Calculations on V4O3F9 in No. 1 with r2SCAN+U yield an atomic volume of 13 Å^3/atom.
Calculations on Sr2Au in No. 62 with r2SCAN yield an atomic volume of 35 Å^3/atom.
With r2SCAN+rVV10, we obtain for La4AuTe3 in No. 65 an atomic volume of 33 Å^3/atom.
Calculations on Y3Mg3PtCuZn in No. 174 with r2SCAN yield an atomic volume of 22 Å^3/atom.
With r2SCAN+rVV10, we obtain for SrIn2Te2Se2 in Cccm an atomic volume of 33 Å^3/atom.
With r2SCAN, we obtain for Sc3MgRu4 in No. 166 an atomic volume of 16 Å^3/atom.
Calculations on MgNb4VO12 in No. 1 with r2SCAN+U yield an atomic volume of 12 Å^3/atom.
Calculations on CsSrI3 in No. 63 with r2SCAN+rVV10 yield an atomic volume of 46 Å^3/atom.
Calculations on BaEuAu2 in No. 31 with r2SCAN yield an atomic volume of 30 Å^3/atom.
Calculations on Y2ZrZn6 in No. 191 with r2SCAN yield an atomic volume of 19 Å^3/atom.
With r2SCAN+rVV10, we obtain for As2Po in No. 164 an atomic volume of 26 Å^3/atom.
With r2SCAN, we obtain for La2Ag3Zn4Ga in No. 115 an atomic volume of 21 Å^3/atom.